When rhombohedral La₂GeBr₂ (R3̄m) (on the lattice of La2GeI2) is calculated with HSE, the theoretical electronic band gap is 0.75 eV.
We ran PBE+D3 on CsLi2CuO2 (I4/mmm) and found that its theoretical electronic band gap is 2.28 eV.